Calculated properties

At the RPBE on rescaled r²SCAN geometries level, the substitutional Ni-F pair (both on Cu sites) in Cu (Fm-3m) (108-site supercell, 3.00 Å apart on lattice sites 2.53 Å apart, no shared host neighbours) (remark: the same calculation in r2SCAN missed its lab check on indium's pairs in Cu and Ag) shows an E_b (positive if bound) of -0.115 eV.